Calculated properties

Task: estimate the LAK on r²SCAN geometries result for a Ga atom (bonded to 4 O at 1.81 to 1.88 Å) in amorphous InGaZnO4 of low density (4.75 g/cm³) (defect-free, quenched sample 5) (remark: such values missed their lab check; a learned potential made the glass).
Answer: C_Q(⁷¹Ga) 16.8 MHz

Task: estimate the HSE06 on r²SCAN geometries result for a Ga atom (bonded to 4 O at 1.80 to 1.88 Å) (the higher in coupling of 2 such) in amorphous In-Ga-Zn-O (In:Ga:Zn = 2:2:1) (no defects, quench #6) (remark: such values missed their lab check; a learned potential made the glass).
Answer: C_Q(⁷¹Ga) 19.9 MHz

Q: What does r2SCAN give for a Ga atom (bonded to 4 O; 3.26 Å from the defect) at interstitial H (charge -1; as H on metal; nearest metals In at 1.9 Å, In at 2.0 Å, Zn at 2.8 Å, In at 2.9 Å and Ga at 3.2 Å) in amorphous In-Ga-Zn-O (In:Ga:Zn = 1:4:1) (remark: such values missed their lab check; a learned potential made the glass; usually not the lowest form at this charge; the sign means little, as η is near 1)?
A: The C_Q(⁷¹Ga) is 14.3 MHz and the electric field gradient asymmetry parameter is 1.

Task: estimate the r2SCAN result for a Ga atom (bonded to 4 O; to 5 O without the defect; 3.38 Å from the defect) at an O vacancy (charge 0; the missing O was bonded to 4 Ga; nearest metals Ga at 1.4 Å, Ga at 2.0 Å, Ga at 2.1 Å, Ga at 2.2 Å and Ga at 3.4 Å) in amorphous-phase Ga$_{2}$O$_{3}$ (remark: such values missed their lab check; a learned potential made the glass).
Answer: C_Q(⁷¹Ga) -20.1 MHz and electric field gradient asymmetry parameter 0.64